According to r2SCAN with a full core hole, an O atom (neighbours Ga at 1.82 Å (which has 4 O), Ga at 1.90 Å (4 O), In at 2.25 Å (5 O), In at 2.56 Å (7 O); 2.57 Å from the defect) at an O vacancy (charge +2; the missing O was bonded to 2 In and 1 Ga; nearest metals Ga at 2.5 Å, In at 2.5 Å, In at 2.6 Å, Ga at 2.7 Å and In at 3.4 Å) in amorphous In-Ga oxide (In:Ga = 1:1) (1 eV broadening, energy scale calibrated to ZnO's measured peak) (remark: such values missed their lab check; a learned potential made the glass) has an onset of the O K-edge absorption (where the cross-section reaches 0.25 Mb) of 532.43 eV, a centroid of the O K-edge absorption (over 528 to 548 eV) of 538.51 eV, a peak energy of the O K-edge absorption (1st of 4 peaks) of 534.1 eV, a peak energy of the O K-edge absorption (2nd of 4 peaks) of 537.0 eV, a peak energy of the O K-edge absorption (3rd of 4 peaks) of 541.2 eV and a peak energy of the O K-edge absorption (4th of 4 peaks) of 544.6 eV.

At the r2SCAN with half a core hole level, an O atom (neighbours Ga at 1.85 Å (which has 4 O), Ga at 1.96 Å (5 O), In at 2.16 Å (5 O)) in amorphous InGaZnO4 (defect-free, quenched sample 1, 1 eV broadening, energy scale calibrated to ZnO's measured peak) (remark: such values missed their lab check; a learned potential made the glass) shows an onset of the O K-edge absorption (where the cross-section reaches 0.25 Mb) of 532.53 eV, a centroid of the O K-edge absorption (over 528 to 548 eV) of 538.84 eV, a peak energy of the O K-edge absorption (1st of 2 peaks) of 535.3 eV and a peak energy of the O K-edge absorption (2nd of 2 peaks) of 543.5 eV.

According to r2SCAN with half a core hole, an O atom (neighbours Ga at 1.82 Å (which has 4 O), In at 2.08 Å (5 O), In at 2.18 Å (6 O)) in amorphous In-Ga-Zn-O (In:Ga:Zn = 5:1:3) (defect-free, quenched sample 3, 1 eV broadening, energy scale calibrated to ZnO's measured peak) (remark: such values missed their lab check; a learned potential made the glass) has an onset of the O K-edge absorption (where the cross-section reaches 0.25 Mb) of 531.55 eV, a centroid of the O K-edge absorption (over 528 to 548 eV) of 538.92 eV, a peak energy of the O K-edge absorption (1st of 5 peaks) of 533.7 eV, a peak energy of the O K-edge absorption (2nd of 5 peaks) of 537.3 eV, a peak energy of the O K-edge absorption (3rd of 5 peaks) of 539.1 eV and a peak energy of the O K-edge absorption (4th of 5 peaks) of 541.2 eV.

At the r2SCAN with half a core hole level, an O atom (neighbours Ga at 1.85 Å (which has 4 O), Ga at 1.89 Å (4 O), Ga at 2.05 Å (5 O); 3.57 Å from the defect) at an O vacancy (charge 0; the missing O was bonded to 2 Ga; nearest metals Ga at 1.3 Å, Ga at 1.6 Å, Ga at 3.0 Å, Ga at 3.5 Å and Ga at 3.7 Å) in amorphous Ga2O3 (1 eV broadening, energy scale calibrated to ZnO's measured peak) (remark: such values missed their lab check; a learned potential made the glass; includes a lasting rearrangement of the glass) shows an onset of the O K-edge absorption (where the cross-section reaches 0.25 Mb) of 532.73 eV, a centroid of the O K-edge absorption (over 528 to 548 eV) of 539.12 eV, a peak energy of the O K-edge absorption (1st of 5 peaks) of 534.8 eV, a peak energy of the O K-edge absorption (2nd of 5 peaks) of 536.5 eV, a peak energy of the O K-edge absorption (3rd of 5 peaks) of 538.3 eV and a peak energy of the O K-edge absorption (4th of 5 peaks) of 539.6 eV.

At the r2SCAN with half a core hole level, an O atom (of a hydroxyl; neighbours Zn at 2.12 Å (which has 4 O), In at 2.19 Å (5 O), In at 2.20 Å (6 O); H at 0.982 Å; 0.98 Å from the defect) at interstitial H (charge +1; as a hydroxyl; nearest metals In at 2.5 Å, In at 2.6 Å, Zn at 2.8 Å, In at 3.1 Å and Ga at 3.3 Å) in amorphous In-Ga-Zn-O (In:Ga:Zn = 10:1:1) (1 eV broadening, energy scale calibrated to ZnO's measured peak) (remark: such values missed their lab check; a learned potential made the glass) shows an onset of the O K-edge absorption (where the cross-section reaches 0.25 Mb) of 533.73 eV, a centroid of the O K-edge absorption (over 528 to 548 eV) of 539.72 eV, a peak energy of the O K-edge absorption (1st of 3 peaks) of 535.2 eV, a peak energy of the O K-edge absorption (2nd of 3 peaks) of 538.3 eV and a peak energy of the O K-edge absorption (3rd of 3 peaks) of 540.1 eV.

According to r2SCAN with half a core hole, an O atom (neighbours Ga at 1.89 Å (which has 5 O), In at 2.03 Å (4 O), In at 2.17 Å (5 O); 2.61 Å from the defect) at an O vacancy (charge +2; the missing O was bonded to 4 In; nearest metals In at 2.4 Å, Ga at 2.4 Å, In at 2.6 Å, In at 2.7 Å and In at 2.7 Å) in amorphous In-Ga-Zn oxide (In:Ga:Zn = 3:1:1) (1 eV broadening, energy scale calibrated to ZnO's measured peak) (remark: such values missed their lab check; a learned potential made the glass; the structure isn't a minimum in HSE06) has an onset of the O K-edge absorption (where the cross-section reaches 0.25 Mb) of 531.21 eV, a centroid of the O K-edge absorption (over 528 to 548 eV) of 538.38 eV, a peak energy of the O K-edge absorption (1st of 3 peaks) of 534.7 eV, a peak energy of the O K-edge absorption (2nd of 3 peaks) of 538.8 eV and a peak energy of the O K-edge absorption (3rd of 3 peaks) of 546.7 eV.

According to LAK with a full core hole on r2SCAN geometries, an O atom (neighbours In at 2.12 Å (which has 5 O), In at 2.16 Å (6 O), In at 2.21 Å (6 O), In at 2.25 Å (7 O)) in amorphous In-Ga-Zn-O (In:Ga:Zn = 2:1:2) (defect-free, quenched sample 1, 1 eV broadening, energy scale calibrated to ZnO's measured peak) (remark: such values missed their lab check; a learned potential made the glass) has an onset of the O K-edge absorption (where the cross-section reaches 0.25 Mb) of 531.75 eV, a centroid of the O K-edge absorption (over 528 to 548 eV) of 538.56 eV, a peak energy of the O K-edge absorption (1st of 3 peaks) of 533.6 eV, a peak energy of the O K-edge absorption (2nd of 3 peaks) of 539.3 eV and a peak energy of the O K-edge absorption (3rd of 3 peaks) of 547.1 eV.

According to LAK with a full core hole on r2SCAN geometries, an O atom (neighbours Ga at 1.86 Å (which has 4 O), Zn at 1.90 Å (4 O), Zn at 1.96 Å (4 O), Zn at 2.09 Å (5 O)) in amorphous In-Ga-Zn-O (In:Ga:Zn = 1:1:4) (defect-free, quenched sample 1, 1 eV broadening, energy scale calibrated to ZnO's measured peak) (remark: such values missed their lab check; a learned potential made the glass) has an onset of the O K-edge absorption (where the cross-section reaches 0.25 Mb) of 532.94 eV, a centroid of the O K-edge absorption (over 528 to 548 eV) of 538.81 eV, a peak energy of the O K-edge absorption (1st of 2 peaks) of 536.4 eV and a peak energy of the O K-edge absorption (2nd of 2 peaks) of 538.1 eV.

According to r2SCAN with half a core hole, an O atom (neighbours Zn at 1.94 Å (which has 4 O), Ga at 1.98 Å (5 O), Ga at 2.00 Å (5 O), In at 2.36 Å (6 O)) in amorphous In-Ga-Zn-O (In:Ga:Zn = 2:2:1) (defect-free, quenched sample 4, 1 eV broadening, energy scale calibrated to ZnO's measured peak) (remark: such values missed their lab check; a learned potential made the glass) has an onset of the O K-edge absorption (where the cross-section reaches 0.25 Mb) of 532.89 eV, a centroid of the O K-edge absorption (over 528 to 548 eV) of 538.77 eV, a peak energy of the O K-edge absorption (1st of 2 peaks) of 535.3 eV and a peak energy of the O K-edge absorption (2nd of 2 peaks) of 536.6 eV.

According to LAK with a full core hole on r2SCAN geometries, an O atom (neighbours Zn at 1.90 Å (which has 4 O), Zn at 1.98 Å (4 O), In at 2.13 Å (5 O), In at 2.57 Å (6 O)) in a-In-Zn-O (cation ratio In:Zn = 1:3) (defect-free, quenched sample 3, 1 eV broadening, energy scale calibrated to ZnO's measured peak) (remark: such values missed their lab check; a learned potential made the glass) has an onset of the O K-edge absorption (where the cross-section reaches 0.25 Mb) of 531.71 eV, a centroid of the O K-edge absorption (over 528 to 548 eV) of 538.20 eV, a peak energy of the O K-edge absorption (1st of 2 peaks) of 534.0 eV and a peak energy of the O K-edge absorption (2nd of 2 peaks) of 543.3 eV.

According to r2SCAN with a full core hole, an O atom (neighbours In at 2.05 Å (which has 5 O), In at 2.14 Å (6 O), In at 2.20 Å (6 O)) in amorphous In-Ga-Zn-O (In:Ga:Zn = 2:1:1) (defect-free, quenched sample 1, 1 eV broadening, energy scale calibrated to ZnO's measured peak) (remark: such values missed their lab check; a learned potential made the glass) has an onset of the O K-edge absorption (where the cross-section reaches 0.25 Mb) of 531.28 eV, a centroid of the O K-edge absorption (over 528 to 548 eV) of 538.27 eV, a peak energy of the O K-edge absorption (1st of 3 peaks) of 533.2 eV, a peak energy of the O K-edge absorption (2nd of 3 peaks) of 540.2 eV and a peak energy of the O K-edge absorption (3rd of 3 peaks) of 545.5 eV.

At the LAK with a full core hole on r2SCAN geometries level, an O atom (neighbours Ga at 1.83 Å (which has 4 O), Zn at 1.96 Å (4 O), In at 2.24 Å (6 O)) in amorphous In-Ga-Zn-O (In:Ga:Zn = 1:3:6) (defect-free, quenched sample 4, rearranged to a lower form, 1 eV broadening, energy scale calibrated to ZnO's measured peak) (remark: such values missed their lab check; a learned potential made the glass) shows an onset of the O K-edge absorption (where the cross-section reaches 0.25 Mb) of 531.60 eV, a centroid of the O K-edge absorption (over 528 to 548 eV) of 538.61 eV, a peak energy of the O K-edge absorption (1st of 3 peaks) of 532.8 eV, a peak energy of the O K-edge absorption (2nd of 3 peaks) of 541.1 eV and a peak energy of the O K-edge absorption (3rd of 3 peaks) of 547.2 eV.

According to LAK with a full core hole on r2SCAN geometries, an O atom (neighbours Ga at 1.85 Å (which has 4 O), Ga at 1.94 Å (4 O), Ga at 1.98 Å (4 O); 2.43 Å from the defect) at an O vacancy (charge +2; the missing O was bonded to 2 In and 1 Ga; nearest metals Ga at 2.0 Å, Ga at 2.4 Å, In at 2.4 Å, In at 3.0 Å and Ga at 3.0 Å) in amorphous In-Ga-Zn-O (In:Ga:Zn = 1:3:2) (1 eV broadening, energy scale calibrated to ZnO's measured peak) (remark: such values missed their lab check; a learned potential made the glass; includes a lasting rearrangement of the glass) has an onset of the O K-edge absorption (where the cross-section reaches 0.25 Mb) of 532.87 eV, a centroid of the O K-edge absorption (over 528 to 548 eV) of 538.36 eV, a peak energy of the O K-edge absorption (1st of 4 peaks) of 534.6 eV, a peak energy of the O K-edge absorption (2nd of 4 peaks) of 537.4 eV, a peak energy of the O K-edge absorption (3rd of 4 peaks) of 543.2 eV and a peak energy of the O K-edge absorption (4th of 4 peaks) of 545.3 eV.

At the r2SCAN with a full core hole level, an O atom (neighbours Ga at 1.86 Å (which has 4 O), Zn at 1.97 Å (4 O), Ga at 2.14 Å (5 O), In at 2.37 Å (6 O)) in amorphous In-Ga-Zn-O (In:Ga:Zn = 1:2:1) (defect-free, quenched sample 3, 1 eV broadening, energy scale calibrated to ZnO's measured peak) (remark: such values missed their lab check; a learned potential made the glass) shows an onset of the O K-edge absorption (where the cross-section reaches 0.25 Mb) of 532.03 eV, a centroid of the O K-edge absorption (over 528 to 548 eV) of 538.58 eV, a peak energy of the O K-edge absorption (1st of 4 peaks) of 533.6 eV, a peak energy of the O K-edge absorption (2nd of 4 peaks) of 535.9 eV, a peak energy of the O K-edge absorption (3rd of 4 peaks) of 540.1 eV and a peak energy of the O K-edge absorption (4th of 4 peaks) of 545.7 eV.

According to LAK with a full core hole on r2SCAN geometries, an O atom (neighbours Ga at 1.85 Å (which has 4 O), Zn at 1.94 Å (4 O), In at 2.06 Å (5 O)) in amorphous In-Ga-Zn-O (In:Ga:Zn = 3:1:2) (defect-free, quenched sample 3, 1 eV broadening, energy scale calibrated to ZnO's measured peak) (remark: such values missed their lab check; a learned potential made the glass) has an onset of the O K-edge absorption (where the cross-section reaches 0.25 Mb) of 532.08 eV, a centroid of the O K-edge absorption (over 528 to 548 eV) of 538.49 eV, a peak energy of the O K-edge absorption (1st of 3 peaks) of 534.1 eV, a peak energy of the O K-edge absorption (2nd of 3 peaks) of 536.6 eV and a peak energy of the O K-edge absorption (3rd of 3 peaks) of 542.3 eV.

At the r2SCAN with a full core hole level, an O atom (of a hydroxyl; neighbours Ga at 1.95 Å (which has 4 O), Zn at 2.01 Å (4 O), In at 2.35 Å (5 O); H at 0.981 Å; 0.98 Å from the defect) at interstitial H (charge +1; as a hydroxyl; nearest metals Ga at 2.5 Å, Zn at 2.6 Å, Zn at 2.6 Å, Ga at 2.7 Å and In at 2.7 Å) in amorphous In-Ga-Zn oxide (In:Ga:Zn = 1:1:2) (1 eV broadening, energy scale calibrated to ZnO's measured peak) (remark: such values missed their lab check; a learned potential made the glass) shows an onset of the O K-edge absorption (where the cross-section reaches 0.25 Mb) of 534.38 eV, a centroid of the O K-edge absorption (over 528 to 548 eV) of 539.50 eV, a peak energy of the O K-edge absorption (1st of 2 peaks) of 536.1 eV and a peak energy of the O K-edge absorption (2nd of 2 peaks) of 539.0 eV.